Formula & Symmetry & Case & Method & Remark & Electron effective mass m* [m₀] \\
\hline
Na2In2GeS6 & Cc & +0.75% uniaxial strain along [100] & LDA & - & 0.27 \\
zinc metasilicate & R32 & - & PBEsol & - & 0.32 \\
Sr$_2$HfZrO$_6$ & C2/m & - & MS2 & - & 0.60 \\
Al$_2$AsSb & P$\bar{4}$m2 & - & LDA & - & 0.12 \\
In$_2$GaAl$_4$P$_7$ & Imm2 & (001)-plane biaxial strain: +1% & LDA & - & 0.40 \\
ilmenite-type lithium niobate & - & - & LDA & doubtful & 2.29 \\
GaAl$_2$As$_3$ & P3m1 & uniaxially strained by -1.6% along [1$\bar{1}$00] & MS2 & doubtful & 0.34 \\
In$_3$GaO$_6$ & R3 & - & PBE & - & 0.15 \\